Simulation summary

Compound  Case  Functional  Remark  Dissociation energy ΔE_diss (intact molecule → two hydroxyls) [eV]
water interstitial (H2O or 2 OH) in amorphous In-Ga-Zn oxide of atomic ratio In:Ga:Zn = 1:2:1  at a site beside a void where it rests at charge 0 as two hydroxyls, with O bonded to Ga at 1.96 Å, Ga at 1.98 Å, and O bonded to In at 2.22 Å, In at 2.27 Å, In at 2.28 Å  HSE06 (relaxed in HSE06)  a learned potential made the glass; not checked against measurements, and a related check on crystals missed; one site in one model; includes a lasting rearrangement of the glass  -0.76